am-InGaZnO4, O atom (bonded to 2 In, 1 Ga and 1 Zn; 3.82 Å from the defect) at interstitial H (charge -1; as a hydroxyl; nearest metals Ga at 2.5 Å, In at 2.6 Å, Zn at 2.8 Å, Zn at 2.9 Å and In at 3.1 Å); LAK on r²SCAN geometries (remark: such values missed their lab check; a learned potential made the glass; it may ionize in a larger cell; metals trap two of the electrons, and in HSE06 such forms are almost never as stable as charge +1); ¹⁷O NMR quadrupolar coupling parameter C_Q -2.60 MHz
a-InGaZnO (In:Ga:Zn = 3:1:2), O atom (bonded to 3 In and 1 Zn at 2.12 to 2.24 Å), defect-free, quenched sample 7; LAK on r²SCAN geometries (remark: such values missed their lab check; a learned potential made the glass); ¹⁷O NMR quadrupolar coupling parameter C_Q -2.92 MHz
amorphous In-Ga-Zn oxide (In:Ga:Zn = 2:1:2), O atom (bonded to 3 In; 3.05 Å from the defect) at interstitial H (charge -1; as H on metal; nearest metals Zn at 1.6 Å, In at 2.0 Å, Zn at 2.8 Å, Zn at 3.5 Å and Zn at 3.6 Å); HSE06 on r²SCAN geometries (remark: such values missed their lab check; a learned potential made the glass; usually not the lowest form at this charge); ¹⁷O NMR quadrupolar coupling parameter C_Q 4.87 MHz
a-InGaZnO (In:Ga:Zn = 3:1:1), O atom (bonded to 2 In and 1 Zn; 3.83 Å from the defect) at an O vacancy (charge +2; the missing O was bonded to 4 In; nearest metals In at 2.4 Å, Ga at 2.4 Å, In at 2.6 Å, In at 2.7 Å and In at 2.7 Å); LAK on r²SCAN geometries (remark: such values missed their lab check; a learned potential made the glass; the structure isn't a minimum in HSE06); ¹⁷O NMR quadrupolar coupling parameter C_Q 4.61 MHz